First-principles data

Formula	System	Theory	Average Si–O bond length over 2 bonds to the defect Si [Å]
theta-alumina	(Si_Al–V_O) defect complex, C1-symmetric defect at the 3-fold O site, q = -1	PBEsol at r2SCAN's lattice	1.748